[isotropic Eliashberg theory in r2SCAN] intermetallic Ca4Cu (space group C2/m, no. 12): T_c (isotropic Migdal–Eliashberg) = 0.0 K
[isotropic Eliashberg theory in PBEsol] B2 YCd (space group Pm-3m, no. 221): T_c (isotropic Migdal–Eliashberg) = 0.2 K